At the PBE+D3(BJ) level, AgAuS (#63) shows a B0 of 44 GPa.

At the PET-OMAD-S (machine-learned potential) level, ReMoO6 (#191) shows a B0 of 177 GPa.

At the DFT-r2SCAN level, NbO (niobium(II) oxide) (#221) shows a B0 of 260 GPa.

According to PET-OMat-S (machine-learned potential), rutile GeO2 (P42/mnm) has a B0 of 198 GPa. As measured, GeO2 (P42/mnm) has a bulk modulus of 257.6 GPa (rutile, ultrasonics).

According to PET-OMat-S+D3(BJ) (machine-learned potential), AlBNAs (#187) has a B0 of 74 GPa.

According to DFT-PBEsol, fcc copper has a B0 of 165 GPa. When Cu (Fm-3m) is measured, the bulk modulus is 137.8 GPa.

At the DFT-PBE level, In3Ga3P5As (#156) shows a B0 of 63 GPa.

According to PET-OMat-S (machine-learned potential), Si5C3 (P-43m) has a B0 of 159 GPa.

According to DFT-PBEsol, CuAu-I-type Ga2AsSb (at the lattice parameters of Al2AsSb) has a B0 of 54 GPa.

According to r2SCAN+rVV10, Hf3SSe5 (#156) has a B0 of 36 GPa.

According to PET-OMAD-S (machine-learned potential), La2Sc3N5 (#71) has a B0 of 142 GPa.

According to PET-MAD-S 1.6 (machine-learned potential), LiBaGaF6 (P-31m) has a B0 of 33 GPa.

According to MACE-MPA-0 (machine-learned potential), In3GaP4 (Pmm2) (on the lattice of In3GaAs4) has a B0 of 40 GPa.

According to Stillinger-Weber (force field), CdHgSe2 (#160) has a B0 of 53 GPa.

According to SevenNet-l3i5 (machine-learned potential), TiNb2N3 (#12) has a B0 of 266 GPa.

At the PET-MAD-S 1.6 (machine-learned potential) level, CsAgFCl (#123) shows a B0 of 22 GPa.